crystal & symmetry & case & method & remark & surface formation energy [J m-2] & measured \\
\hline
PtNiAl3 & P3m1 & (11-20) surface, 4.1 Å film & PBE & - & 1.50 & - \\
NbWO4 (niobium tungsten oxide) & Cmmm & (010) surface plane, slab thickness = 7.0 Å & LDA & doubtful: it includes the strain energy of another functional's geometry & 1.46 & - \\
intermetallic RuNiAl2 & P4/mmm & (110) surface plane, slab thickness = 6.3 Å & PBEsol & - & 2.19 & - \\
B31 NiSi & - & (100) surface plane, slab thickness = 5.1 Å & SevenNet-l3i5 (machine-learned potential) & - & 2.00 & - \\
zinc blende InP & F-43m & (110) surface plane, slab thickness = 16.6 Å & PBE & doubtful: it includes the strain energy of another functional's geometry & 0.58 & surface energy 0.86 J/m² ((110) face, fracture surface energy) \\
AgTlTe (silver thallium telluride) & Pnma & (010) surface plane, slab thickness = 9.7 Å & LDA & doubtful: it includes the strain energy of another functional's geometry & 0.38 & - \\
intermetallic MnFe2 & P-3m1 & (0001) surface plane, slab thickness = 4.9 Å & MEAM (force field) & - & 2.03 & - \\
InCu3O2 (indium copper oxide) & R-3m & (0001) surface plane, slab thickness = 6.5 Å & PBE & - & 0.06 & - \\
ordered Ge0.5Si0.5O2 & Cmmm & (010) surface plane, slab thickness = 15.3 Å & PBEsol & - & 1.15 & - \\
SiGeN2O & P21 & (100) surface plane, slab thickness = 14.5 Å & SevenNet-0+D3(BJ) (machine-learned potential) & - & 1.83 & - \\
Sc4AlInN6 (scandium aluminum indium nitride) & Cmmm & (010) surface plane, slab thickness = 6.7 Å & PBE & - & 0.97 & - \\
GaIn2P2As & Imm2 & (010) surface plane, slab thickness = 18.3 Å & PET-OMat-S (machine-learned potential) & - & 0.60 & - \\
NbTaCN & R3m & (11-20) surface plane, slab thickness = 7.8 Å & PBEsol & - & 3.03 & - \\
TiMoN (titanium molybdenum nitride) & I41md & (110) surface plane, slab thickness = 5.9 Å & r2SCAN+D3(BJ) & - & 3.36 & - \\
intermetallic VPt3 & Pm-3m & (111) surface plane, slab thickness = 4.5 Å & LDA (VWN) & doubtful: it includes the strain energy of another functional's geometry & 2.13 & - \\
eta-AuSn4 & Ccce & (001) surface, 9.8 Å film & PBE & - & 0.42 & - \\